First-principles data

MgO2Zn in P4/mmm by PBE -> K0 159 GPa
InS in C2/m, neutral S-on-In antisite, under +1% of biaxial strain in the (001) plane, 36-atom cell by PBE+D3(BJ) -> mean outward NN displacement Δr around the defect 0.016 angstrom, largest displacement of a host atom 0.486 angstrom
chalcopyrite-type GeP2Zn(110) surface, 9.7 Å thick layer by PBE -> mean nearest-neighbor separation 2.331 angstrom, film thickness measured between the outermost atomic centers 8.507 angstrom, closest atom–atom distance 2.241 angstrom
Al2SeS, Cd substituting for Al (next to 1 Al and 3 S) in a sheet, 4.17% Cd by PBEsol (remark: doubtful) -> IP 5.92 eV
Sb4Se3Te3 in Pm, two-dimensional (2D) nanosheet, 2 monolayers by HSE06 -> calculated bandgap 0.63 eV; vs measured: bulk Sb2Se1.5Te1.5 (alloy): optical gap = 0.09 eV (optical properties)
CdLi4P2(11-20) surface in R-3m, 4.4 Å thick layer by BLYP -> IP 3.30 eV
TiZr(10-10) surface in P-3m1, 7.9 Å thick layer by PBEsol -> mean nearest-neighbor separation 2.864 angstrom, film thickness measured between the outermost atomic centers 6.322 angstrom, closest atom–atom distance 2.780 angstrom
AlGaLa2O6 in C2/m by MACE-MPA-0 (machine-learned potential) -> Hill-averaged shear modulus GH 60.65 GPa, Young's modulus (Voigt–Reuss–Hill average) 163.4 GPa, maximum zone-centre vibrational frequency of the computational cell 686.9 cm-1, energy relative to the composition-weighted average of LaGaO3 and LaAlO3 in their Imma forms 3.351 meV per atom, VRH Poisson's ratio 0.347, longitudinal sound velocity vl (polycrystalline) 6.216 km/s
O2Ti-II in Pbcn, neutral H interstitial, 24-atom supercell by PBE -> largest displacement of a host atom 0.259 angstrom
MoSi6W2 in Immm by PBE -> cell volume per atom 13.6 Å^3/atom
half-Heusler MnPtSb(110) surface, 8.8 Å thick layer by PBEsol -> electronic DOS in a window of about ±0.2 eV centered on the Fermi energy 0.398 states/eV per atom, near-EF spin polarization 33.74 %, highest spin moment of any atom 4.271 μB
GaO3Sc in R32 by PBE -> mass density 4.885 g/cc, mean nearest-neighbor separation 2.016 angstrom, unit-cell parameter a 5.210 angstrom, c-axis lattice parameter 14.11 angstrom, average bond length from Ga to its 6 closest atoms 2.053 angstrom
MgO3Zn2 in Ama2 by r²SCAN (remark: doubtful: it includes the strain energy of another functional's geometry) -> energy relative to the composition-weighted average of MgO and ZnO in their Pm-3n forms -5.184 meV per atom
GeS2 in P4_2/nmc by rVV10 -> calculated bandgap 0.81 eV; vs measured: GeS2 (phase not stated): band gap = 3.4 eV
PdSSe(010) surface in Pca2_1, 17.6 Å thick layer by r²SCAN -> IP 4.78 eV
rock salt CZr(110) surface, 9.9 Å thick layer by PBEsol -> work function φ 3.32 eV; vs measured: CZr (Fm-3m): work function = 3.94 eV (thermionic emission)